Formula & System & Functional & Remark & Result \\
\hline
amorphous SiO2 with 4.1 OH/nm² & reaction O-H* + Co(iPr-amd)2 → O-Co(iPr-amd)* + HiPr-amd (Co(iPr-amd)2 = bis(N,N'-diisopropylacetamidinato)cobalt), supercell area of 1.45 nm² & r2SCAN+rVV10 & this method missed its lab check on barriers; from a constrained structure, not a true saddle; one patch of a glass that a learned potential made; the slab has a lower form & reaction barrier from the adsorbed state 0.51 eV; apparent activation energy relative to the separated reactants -1.00 eV \\
amorphous InGaZnO4 with 6.9 OH/nm² & reaction O-H* + Ru(PhEt)(Et-chd) → O-Ru(Et-chd)(PhEt·H)* (Ru(PhEt)(Et-chd) = (1-ethyl-1,4-cyclohexadiene)(ethylbenzene)ruthenium), supercell area of 1.16 nm² & HSE06-D3(BJ)//r2SCAN+rVV10 & r2SCAN+rVV10 missed its lab check on barriers; a higher saddle may lie on the way; a lower path may exist; an unconfirmed saddle; crowded by its periodic images; one patch of a glass that a learned potential made; the slab has a lower form & reaction barrier from the adsorbed state 1.62 eV; apparent activation energy relative to the separated reactants 0.28 eV \\
bare Ru(0001) & reaction C6H9* + H2 → BuCCH + H* at a full inhibitor layer of 1-hexyne (bound by BuCCH → C6H9* + ½ H2; 6.3 per nm²), 1.57 nm² cell & r2SCAN+rVV10 & this method missed its lab check on layers' densities and losses; a higher saddle may lie on the way; a lower path may exist & reaction barrier from the adsorbed state 1.27 eV; apparent activation energy relative to the separated reactants 1.24 eV \\
hydroxylated monoclinic HfO2(-111), with 2.3 terminal OH and 2.3 bridging OH per nm² & reaction Mo(CO)6 → MoC6O6* (in which the surface's O-H bond parts), 1.31 nm² cell & optB88-vdW//r2SCAN+rVV10 & r2SCAN+rVV10 missed its lab check on barriers & reaction barrier from the adsorbed state 0.60 eV; apparent activation energy relative to the separated reactants -0.27 eV \\
non-crystalline Si3N4 with areal densities of 4.3 F and 4.3 NH per square nanometre & reaction N-H* + Hf(NEtMe)4 → N-Hf(NEtMe)3* + HNEtMe (Hf(NEtMe)4 = tetrakis(ethylmethylamido)hafnium), supercell area of 1.16 nm² & ωB97M-V//r2SCAN+rVV10 & r2SCAN+rVV10 missed its lab check on barriers; crowded by its periodic images; its edge-sharing tetrahedra may be unusually reactive; one patch of a glass that a learned potential made; the slab has a lower form & reaction barrier from the adsorbed state 0.85 eV; apparent activation energy relative to the separated reactants -0.66 eV \\
amorphous MoO3 with 4.1 OH/nm² (model of the native oxide on Mo) & reaction Mo(C6H6)2 → Mo(C6H6)* + C6H6, supercell area of 1.46 nm² & optB88-vdW//r2SCAN+rVV10 & r2SCAN+rVV10 missed its lab check on barriers; a higher saddle may lie on the way; a lower path may exist; from a constrained structure, not a true saddle; its electronic state is in doubt; one patch of a glass that a learned potential made; other bonds change too; the path was followed in a higher electronic state & reaction barrier from the adsorbed state 1.09 eV \\
bare NiSi(010), in the setting Pnma, whose b is the shortest axis & reaction MoO2Cl2 → MoO2Cl* + Cl*, 1.13 nm² cell & RPBE//r2SCAN+rVV10 & r2SCAN+rVV10 missed its lab check on barriers; a higher saddle may lie on the way; a structure isn't fully relaxed; includes a rearrangement of the surface; its electronic state is in doubt; the adsorbed molecule has a nearly broken bond; the path was followed in a higher electronic state; the saddle may be that of another motion; the slab has a lower form & reaction barrier from the adsorbed state 1.21 eV \\
Cu (111), bare & reaction Ru(C6H6)(chd) → C12H13Ru* + H* (by C-H scission; Ru(C6H6)(chd) = (benzene)(1,3-cyclohexadiene)ruthenium), supercell area of 0.88 nm² & r2SCAN+rVV10 & this method missed its lab check on barriers & reaction barrier from the adsorbed state 0.93 eV; apparent activation energy relative to the separated reactants -0.02 eV \\
4H-SiC(0001):H (one Si–H bond per topmost Si) & reaction Si-H* + MoF6 → Si-F* + MoHF5, supercell area of 0.98 nm² & HSE06-D3(BJ)//r2SCAN+rVV10 & r2SCAN+rVV10 missed its lab check on barriers; an electron probably moves on adsorption; on the hexagonally stacked one of this polytype's two terraces & reaction barrier from the adsorbed state 1.35 eV \\
p(2×2) asymmetric-dimer structure of clean Ge(100) & reaction PH2(tBu) → PH2* + tBu* (PH2(tBu) = (tert-butyl)phosphine), supercell area of 1.28 nm² & r2SCAN+rVV10 & this method missed its lab check on barriers; a higher saddle may lie on the way; a lower path may exist; a structure isn't fully relaxed; an approximate top, which may be no true saddle & reaction barrier from the adsorbed state 1.96 eV; apparent activation energy relative to the separated reactants 0.42 eV \\
H/Si0.5Ge0.5(100)-(2×1) (two H per dimer, one on each atom) & reaction Si-H* + Ru(dmbd)(CO)3 → Si-Ru(CO)3(dmbd·H)* (Ru(dmbd)(CO)3 = tricarbonyl(2,3-dimethylbutadiene)ruthenium), supercell area of 1.22 nm² & HSE06-D3(BJ)//r2SCAN+rVV10 & r2SCAN+rVV10 missed its lab check on barriers; one random arrangement of the alloy; the saddle may be that of another motion & reaction barrier from the adsorbed state 1.41 eV; apparent activation energy relative to the separated reactants 0.70 eV \\
amorphous Al2O3 with 7.2 OH/nm² & reaction [C6H5N]H* + MoO2(acac)2 → [C6H5N]MoO2(acac)* + Hacac (MoO2(acac)2 = bis(acetylacetonato)dioxomolybdenum) at a full inhibitor layer of aniline (bound by aniline + OH* → C6H6N* + H2O; 4.5 per nm²), supercell area of 1.11 nm² & r2SCAN+rVV10 & not checked against measurements; crowded by its periodic images; from a constrained structure, not a true saddle; one patch of a glass that a learned potential made; the slab has a lower form & reaction barrier from the adsorbed state 4.73 eV \\